PBEsol predicts that Nb2SiC in P63/mmc has a volume of 13.6 Å3/atom. r2SCAN predicts that Hf2WAl2Ga in C2/m, no. 12 has a volume of 17.2 Å3/atom. GAM gives In6Ga4AsP5Sb4 in C2, no. 5 a volume of 28.8 Å3/atom. TPSS gives Fr2ScAgCl6 in Fm-3m, no. 225 a volume of 29.8 Å3/atom. r2SCAN gives HfTa2TiSi2 in Pmc21, no. 26 a volume of 16.4 Å3/atom. r2SCAN predicts that Pt3Te8 in R-3, no. 148 has a volume of 26.1 Å3/atom. r2SCAN gives Sr2Cu2SSeF2 in P4mm, no. 99 a volume of 17.5 Å3/atom. SevenNet-0 (machine-learned potential) predicts that Sr2HfZrO6 in P4/m has a volume of 14.2 Å3/atom.